With r²SCAN, we obtain for CaMg5As4 in P-3m1, No. 164 ((10-10) plane strained biaxially by -4.5%, remaining dimensions unchanged) (remark: without LO-TO splitting) a highest phonon wavenumber at q = 0 (without LO–TO splitting) of 321 cm⁻¹.